First-principles data

Formula & Space group & Theory & Calculated band-gap energy [eV] \\
\hline
NaCdF3 & Pnma & hybrid DFT (HSE06) & 5.34 \\
CaCl3I & Cm, No. 8 & hybrid DFT (HSE06) & 2.63 \\